Simulation summary

formula & system & method & remark & result \\
\hline
In-Ga-Zn oxide (amorphous, 10:1:1 metal atomic ratio) & O atom (bonded to 4 In at 2.16 to 2.23 Å) (the lower in coupling of 2 such), defect-free, quenched sample 2 & HSE06 on r²SCAN geometries & such values missed their lab check; a learned potential made the glass; the sign means little, as η is near 1 & quadrupole coupling C_Q of ¹⁷O 1.07 MHz \\
isolated neutral Zn–Hf diatomic system & lowest electronic state found, the interaction energy over the bare nuclei's repulsion & scalar-relativistic r²SCAN & not checked against measurements & screening function (0.35 Å apart) 0.0860; screening function (0.4 Å apart) 0.0661; screening function (0.45 Å apart) 0.0518; screening function (0.5 Å apart) 0.0413; screening function (0.6 Å apart) 0.0265; screening function (0.7 Å apart) 0.0168 \\